Computed values

When Ag₃Pb₃AuSb in Pmm2 is calculated with PBEsol, the density of states within about 0.4 eV of the Fermi energy is 0.396 states/eV per atom. When TaTi3Si4 in Pmmm is calculated with PBE, the density of states within about 0.4 eV of the Fermi energy is 0.598 states/eV per atom. When SrTa₂NbC₆ in Cm is calculated with PBE, the density of states within about 0.4 eV of the Fermi energy is 0.358 states/eV per atom and the energy of mixing ΔE_mix (reference states: SrNb₃C₆ and SrTa₃C₆, both in space group R3m) is -1.192 meV/atom. We ran r2SCAN+rVV10 on Sn substituting for Cd in hcp Cd in P63/mmc (under +2% of biaxial strain in the (0001) plane, 1 in 36) and found that its density of states within about 0.4 eV of the Fermi energy is 0.351 states/eV per atom. When a neutral Ge vacancy (next to 4 Ge) in Si4Ge3Sn in P3m1 (32-atom cell) is calculated with PBE, the density of states within about 0.4 eV of the Fermi energy is 0.162 states/eV per atom. We ran LDA on Ru2CoCuAl2 in P2/m and found that its density of states within about 0.4 eV of the Fermi energy is 0.962 states/eV per atom, its spin polarization near the Fermi level is -21.35 % and its maximum site-projected spin moment is 0.989 μ_B. We ran PBEsol on the point defect Sn_Sb in In₂PSb in R3m (site fraction 1/7) and found that its density of states within about 0.4 eV of the Fermi energy is 0.149 states/eV per atom. We ran WC on Al2Rh in P4/mmm and found that its density of states within about 0.4 eV of the Fermi energy is 0.385 states/eV per atom.